First-principles data

We ran DFT (r2SCAN) on Ga3Al2N3As2 in Cm and found that its average of the 4 shortest interatomic distances from the As site is 2.365 Å.

When As3Al2N3P2 in No. 8 is calculated with DFT (r2SCAN), the average of the 4 shortest interatomic distances from the As site is 2.369 Å.